First-principles data

## a single Sb adatom at a B step (with a triangular microfacet) of Ru(0001)
transition-state theory on PBEsol results
remark: the same calculation in r2SCAN+rVV10 missed its lab check on barriers
rate per path of hopping along the step's foot (25 °C): 2100 s⁻¹
rate per path of hopping along the step's foot (100 °C): 130000 s⁻¹
rate per path of hopping along the step's foot (250 °C): 1.4e+07 s⁻¹
rate per path of hopping along the step's foot (400 °C): 1.9e+08 s⁻¹

## single Mg atom adsorbed at the B step edge (triangular microfacet) of Pd(111)
transition-state theory on RPBE with PBEsol's prefactor results
remark: the same calculation in r2SCAN+rVV10 missed its lab check on barriers; the slab's magnetism may be an artefact
rate per path of hopping along the step's foot (25 °C): 3.1e+08 s⁻¹
rate per path of hopping along the step's foot (100 °C): 1.9e+09 s⁻¹
rate per path of hopping along the step's foot (250 °C): 1.5e+10 s⁻¹
rate per path of hopping along the step's foot (400 °C): 4.9e+10 s⁻¹

## a single Hf adatom at an A step (with a square microfacet) of Pt(111)
transition-state theory on RPBE with PBEsol's prefactor results
remark: the same calculation in r2SCAN+rVV10 missed its lab check on barriers; the adatom is metastable, as it's lower once it enters or rearranges the surface
rate per path of hopping along the step's foot (25 °C): 0.93 s⁻¹
rate per path of hopping along the step's foot (100 °C): 310 s⁻¹
rate per path of hopping along the step's foot (250 °C): 230000 s⁻¹
rate per path of hopping along the step's foot (400 °C): 8.8e+06 s⁻¹